Simulation summary

Hf4GaC2 in Cmcm / DFT (r2SCAN) / rigidity modulus 118 GPa / tensile modulus 288 GPa
AlCdSbSe in #29 / r2SCAN+rVV10 / rigidity modulus 22 GPa / tensile modulus 58 GPa